{"formula": "TiMn₂Al₅", "sg": "I4/mmm, No. 139", "xc": "r2SCAN", "N_3d(EF) of Ti in states/(eV·Ti atom)": 0.48, "N_3d(EF) of Mn in states/(eV·Mn atom)": 0.54, "N_3p(EF) of Al in states/(eV·Al atom)": 0.088}
{"formula": "La₂NiRh₃Ga₄", "sg": "P4̄m2, No. 115", "xc": "r2SCAN", "N_5d(EF) of La in states/(eV·La atom)": 0.66, "N_4f(EF) of La in states/(eV·La atom)": 0.088, "N_3d(EF) of Ni in states/(eV·Ni atom)": 0.54, "N_4d(EF) of Rh in states/(eV·Rh atom)": 0.51, "N_4s(EF) of Ga in states/(eV·Ga atom)": 0.056, "N_4p(EF) of Ga in states/(eV·Ga atom)": 0.46}
{"formula": "Rh2NiSb", "sg": "I4/mmm", "xc": "r2SCAN", "N_4d(EF) of Rh in states/(eV·Rh atom)": 0.57, "N_3d(EF) of Ni in states/(eV·Ni atom)": 1.34, "N_5s(EF) of Sb in states/(eV·Sb atom)": 0.018, "N_5p(EF) of Sb in states/(eV·Sb atom)": 0.14}
{"formula": "TiMoP₂", "sg": "P3̄m1, No. 164", "xc": "r2SCAN", "N_3d(EF) of Ti in states/(eV·Ti atom)": 0.87, "N_4d(EF) of Mo in states/(eV·Mo atom)": 0.64, "N_3p(EF) of P in states/(eV·P atom)": 0.10}
{"formula": "Ti₄RhPd", "sg": "Cmmm, No. 65", "xc": "r2SCAN", "N_3d(EF) of Ti in states/(eV·Ti atom)": 0.62, "N_4d(EF) of Rh in states/(eV·Rh atom)": 0.37, "N_4d(EF) of Pd in states/(eV·Pd atom)": 0.35}
{"formula": "Pd₅PbSb", "sg": "P4/mmm, No. 123", "xc": "r2SCAN", "N_4d(EF) of Pd in states/(eV·Pd atom)": 0.27, "N_6s(EF) of Pb in states/(eV·Pb atom)": 0.043, "N_6p(EF) of Pb in states/(eV·Pb atom)": 0.58, "N_5s(EF) of Sb in states/(eV·Sb atom)": 0.10, "N_5p(EF) of Sb in states/(eV·Sb atom)": 0.32}
{"formula": "Ba2Pt4In3Sn", "sg": "P-4m2", "xc": "r2SCAN", "N_5d(EF) of Ba in states/(eV·Ba atom)": 0.47, "N_5d(EF) of Pt in states/(eV·Pt atom)": 0.27, "N_5s(EF) of In in states/(eV·In atom)": 0.10, "N_5p(EF) of In in states/(eV·In atom)": 0.48, "N_5s(EF) of Sn in states/(eV·Sn atom)": 0.037, "N_5p(EF) of Sn in states/(eV·Sn atom)": 0.67}
{"formula": "MgAg2Zn", "sg": "Imm2", "xc": "r2SCAN", "N_4d(EF) of Ag in states/(eV·Ag atom)": 0.024, "N_3d(EF) of Zn in states/(eV·Zn atom)": 0.004}
{"formula": "ordered Zr₀.₅Ti₁.₅Ru", "sg": "P4/mmm, No. 123", "xc": "r2SCAN", "N_4d(EF) of Zr in states/(eV·Zr atom)": 0.83, "N_3d(EF) of Ti in states/(eV·Ti atom)": 0.67, "N_4d(EF) of Ru in states/(eV·Ru atom)": 0.17}
{"formula": "Sc₃IrO", "sg": "R3̄c, No. 167", "xc": "r2SCAN", "N_3d(EF) of Sc in states/(eV·Sc atom)": 1.07, "N_5d(EF) of Ir in states/(eV·Ir atom)": 0.39, "N_2p(EF) of O in states/(eV·O atom)": 0.026}
{"formula": "BiSb2", "sg": "Cm", "xc": "r2SCAN+rVV10", "N_6s(EF) of Bi in states/(eV·Bi atom)": 0.008, "N_6p(EF) of Bi in states/(eV·Bi atom)": 0.027, "N_5s(EF) of Sb in states/(eV·Sb atom)": 0.008, "N_5p(EF) of Sb in states/(eV·Sb atom)": 0.042}
{"formula": "Sn₅SbTe₄", "sg": "I4/mmm, No. 139", "xc": "r2SCAN+rVV10", "N_5s(EF) of Sn in states/(eV·Sn atom)": 0.097, "N_5p(EF) of Sn in states/(eV·Sn atom)": 0.11, "N_5s(EF) of Sb in states/(eV·Sb atom)": 0.031, "N_5p(EF) of Sb in states/(eV·Sb atom)": 0.57, "N_5s(EF) of Te in states/(eV·Te atom)": 0.011, "N_5p(EF) of Te in states/(eV·Te atom)": 0.17}
{"formula": "CePS", "sg": "Pnma, No. 62", "xc": "r2SCAN", "N_5d(EF) of Ce in states/(eV·Ce atom)": 0.027, "N_4f(EF) of Ce in states/(eV·Ce atom)": 0.45, "N_3p(EF) of P in states/(eV·P atom)": 0.011, "N_3p(EF) of S in states/(eV·S atom)": 0.006}
{"formula": "RhCu₈Zn₆", "sg": "R3̄, No. 148", "xc": "r2SCAN", "N_4d(EF) of Rh in states/(eV·Rh atom)": 0.62, "N_3d(EF) of Cu in states/(eV·Cu atom)": 0.10, "N_3d(EF) of Zn in states/(eV·Zn atom)": 0.010}
{"formula": "Nd₂Rh₃Ge₅", "sg": "Ibam, No. 72", "xc": "r2SCAN", "N_5d(EF) of Nd in states/(eV·Nd atom)": 0.51, "N_4d(EF) of Rh in states/(eV·Rh atom)": 0.49, "N_4s(EF) of Ge in states/(eV·Ge atom)": 0.035, "N_4p(EF) of Ge in states/(eV·Ge atom)": 0.27}
{"formula": "LaMnNiP₂", "sg": "I4̄m2, No. 119", "xc": "r2SCAN", "N_5d(EF) of La in states/(eV·La atom)": 0.36, "N_4f(EF) of La in states/(eV·La atom)": 0.084, "N_3d(EF) of Mn in states/(eV·Mn atom)": 0.24, "N_3d(EF) of Ni in states/(eV·Ni atom)": 0.41, "N_3p(EF) of P in states/(eV·P atom)": 0.22}